DFT results

1. hexagonal MgNiP [No. 194]: PBEsol+DMFT largest lasting moment of a d shell in the paramagnet 0.068 μB, largest instantaneous moment of a d shell 0.940 μB, mass enhancement of the quasiparticles 1.195